Simulation summary

trigonal ZrTi$_{3}$C$_{2}$ [P$\bar{3}$m1]
functional: r2SCAN
density: 4.99 g/cm³
energy above competing phases: 78 meV/atom
cohesive energy: 6.50 eV/atom
states at Fermi level: 0.55 per eV per atom

triclinic Sr$_{2}$Sc$_{2}$B$_{4}$O$_{11}$ [P$\bar{1}$]
functional: HSE06
calculated least direct gap: 5.97 eV

Ti5As3 [P4/mmm]
functional: the learned potential PET-MAD, at its own relaxed structure and not DFT's
volume in a learned potential, at its own relaxed structure: 16.50 Å³ per atom
formation energy in a learned potential, at its own relaxed structures: -0.928 eV per atom
energy above rivals in a learned potential, at its own relaxed structures: 109 meV per atom

monoclinic Cu$_{4}$I$_{3}$Br (001) surface [Pm]
functional: r2SCAN
surface energy: 0.03 J/m2

tetragonal SnS$_{2}$ [P4$_{2}$/nmc]
functional: r2SCAN+rVV10
magnetic moment: 0.00 μB/atom

cubic V$_{6}$InSn [Pm$\bar{3}$]
functional: PBEsol
magnetic moment: 0.00 μB/atom

rhombohedral Ba$_{3}$(BO$_{3}$)$_{2}$ [R$\bar{3}$c]
functional: HSE06
calculated band gap: 6.02 eV

rhombohedral Zn$_{2}$Sb$_{2}$Te$_{5}$ [R$\bar{3}$m]
functional: HSEsol
volume: 30.6 Å³/atom

tetragonal Fe$_{2}$NiCu [P4/mmm]
functional: r2SCAN
density: 8.48 g/cm³
energy above competing phases: 75 meV/atom
cohesive energy: 4.45 eV/atom
states at Fermi level: 0.55 per eV per atom

triclinic RuSiO$_{4}$ [P1]
functional: r2SCAN
largest atomic moment: 1.04 μB
magnetisation: 0.00 T
size of the spin polarisation at Fermi level: 0.00 %

monoclinic Al$_{2}$TaO$_{5}$ [P2$_{1}$/c]
functional: r2SCAN
volume: 9.9 Å³/atom

hexagonal FeRu (10$\bar{1}$0) surface [P6$_{3}$/mmc]
functional: r2SCAN
surface energy: 2.53 J/m2

Cu2MgSSiTe3 [Cm, monoclinic]
functional: r2SCAN+rVV10
formation energy: -0.42 eV/atom

trigonal InAlSn$_{3}$N$_{4}$ [P3m1]
functional: r2SCAN+rVV10
volume: 16.5 Å³/atom

α-MoSi$_{2}$ (101) surface [I4/mmm]
functional: r2SCAN
work function: 5.07 eV
experiment: MoSi2 (I4/mmm): work function = 4.73 eV

monoclinic CoSiTe$_{4}$ [P2$_{1}$]
functional: r2SCAN+rVV10
volume: 26.5 Å³/atom

monoclinic Y$_{2}$MoN$_{3}$ [C2/m]
functional: r2SCAN
density: 6.78 g/cm³
energy above competing phases: 19 meV/atom
cohesive energy: 6.22 eV/atom
states at Fermi level: 0.06 per eV per atom

triclinic NiCo$_{2}$SnO$_{6}$ [P$\bar{1}$]
functional: r2SCAN+U+rVV10
density: 6.32 g/cm³
energy above competing phases: 97 meV/atom

tetragonal Co$_{5}$Pd$_{3}$ [P4/mmm]
functional: r2SCAN
volume: 12.5 Å³/atom

monoclinic La$_{12}$TiCo$_{6}$ [Cm]
functional: r2SCAN
formation energy: 0.06 eV/atom

NbMoFeRu3ZnSn [P4/nmm], (100) surface
functional: PBEsol
surface energy: 2.24 J/m2

orthorhombic LiAgFeNbO$_{5}$ [Pca2$_{1}$]
functional: r2SCAN
magnetic moment: 0.00 μB/atom

cubic La$_{5}$Ru$_{3}$In$_{2}$ [I2$_{1}$3]
functional: r2SCAN
shear modulus: 11 GPa
Young's modulus: 32 GPa

rhombohedral Ti$_{2}$Mn$_{3}$Si [R$\bar{3}$m]
functional: r2SCAN
formation energy: -0.37 eV/atom

hexagonal CaMn$_{3}$Au$_{2}$ [P6/mmm]
functional: r2SCAN
magnetic moment: 0.66 μB/atom

trigonal Cs$_{3}$Sb$_{2}$Br$_{9}$ (10$\bar{1}$3) surface [P$\bar{3}$m1]
functional: r2SCAN
surface energy: 0.10 J/m2

cubic Sc$_{2}$Fe$_{3}$Si$_{3}$ [Im$\bar{3}$m]
functional: r2SCAN
largest atomic moment: 2.08 μB
magnetisation: 0.51 T
size of the spin polarisation at Fermi level: 50 %
lead of parallel spins over the best other order: 39 meV per magnetic atom

orthorhombic Al$_{3}$BC$_{3}$ [Pnma]
functional: HSE06
calculated least direct gap: 2.65 eV

monoclinic RuNF$_{2}$ [P2$_{1}$/c]
functional: r2SCAN+rVV10
magnetic moment: 0.00 μB/atom

monoclinic LiMg$_{2}$Si$_{4}$N$_{7}$ [P2$_{1}$]
functional: GW (G₀W₀@r2SCAN)
calculated band gap: 6.63 eV

hexagonal Au$_{2}$IrO$_{3}$ [P6/mmm]
functional: r2SCAN
density: 11.73 g/cm³
energy above competing phases: 324 meV/atom
cohesive energy: 3.94 eV/atom
states at Fermi level: 0.32 per eV per atom

hexagonal Be$_{7}$B$_{2}$C$_{3}$ [P6$_{3}$mc]
functional: r2SCANh
formation energy: -0.16 eV/atom